Calculated properties

formula  system  method  remark  net Si loading per cycle at T = 100 °C [atoms/nm²]  net Ti loading per cycle at T = 100 °C [atoms/nm²]  net Si loading per cycle at T = 200 °C [atoms/nm²]  net Ti loading per cycle at T = 200 °C [atoms/nm²]  net Si loading per cycle at T = 300 °C [atoms/nm²]  net Ti loading per cycle at T = 300 °C [atoms/nm²]
thermal ALD of TiSi2 on Si/Ti-terminated C54-TiSi2(131) (axes a < b < c) from TiCpCl3, then SiH3Cl  doses: 10 Pa for 2 s then 100 Pa for 10 s, with 5 s purges  a mean-field microkinetic model on rev-vdW-DF2 (worse than guessing on published processes)  this model missed its lab check; the model has no sink for the precursor's carbon, so any that stays limits growth; saturation is unsure, as dense layers rebuild the surface; no growth of TiSi2, with solid SiC favoured; that may be false, as this functional puts deposition too far uphill  0.00  0.00  0.00  0.00  0.00  0.00